Sc2NiAl4Si2 in I4/mmm, (001) surface, 9.3 Å film by vdW-DF3-opt2 → work function 3.5 eV
NbSn$_{2}$S$_{6}$, neutral Nb vacancy (VNb) in a sheet, 36-atom cell by HSE06 → work function 6.9 eV
TaWS$_{3}$Se, substitutional P impurity at the S site (PS) (site 1 of 3) in a sheet, 1 in 18 by r2SCAN (remark: doubtful) → work function 5.7 eV
TiRhGe, (11-20)-oriented film, about 9 Å thick (on the ordered crystal's own axes) by r2SCAN → work function 4.5 eV
TiTa$_{2}$Ge$_{2}$ (100) in No. 127, 13.4 Å film by PBEsol → work function 4.4 eV
ordered Hf$_{0.5}$Zr$_{0.5}$TaSi (100) in No. 107, 9.5 Å film by r²SCAN+SOC → work function 4.1 eV
NiAg$_{2}$Al$_{4}$ (100) in No. 107, 4.3 Å film by HSE06 → work function 4.3 eV
Y$_{4}$PtIn$_{3}$, (110)-oriented film, about 10 Å thick (on the ordered crystal's own axes), with La for the outermost Y by HISS (remark: doubtful: this k-mesh is coarse for a metal) → work function 2.8 eV